First-principles data

Fe2Ir3Zn (P4/mmm) was studied in DFT-LDA, where its density of states within about 0.2 eV of the Fermi level equals 0.946 states/eV per atom, its spin polarisation near the Fermi level equals 2.46 % and its largest spin moment on one atom equals 1.642 μB.
Within r2SCAN meta-GGA, the (10-10) surface plane of YbCdSn (P-62m) (d_slab = 6.5 Å) (remark: doubtful) is found to have a density of states within about 0.2 eV of the Fermi level of 2.391 states/eV per atom.